compound	space group	theory	V/N [A^3/atom]
tetragonal HfSc4N4	I4/m	DFT-r2SCAN	12.8